At the G₀W₀@HSE06 level, ZnFeC2O6 [R-3, #148] (start: HSE06) shows a band gap by G0W0 from HSE06 of 5.25 eV, a least direct gap within one spin by G0W0 from HSE06 of 5.29 eV, a splitting of the conduction edge between the spins by G0W0 from HSE06 of 0.00 eV and a splitting of the valence edge between the spins by G0W0 from HSE06 of 0.00 eV.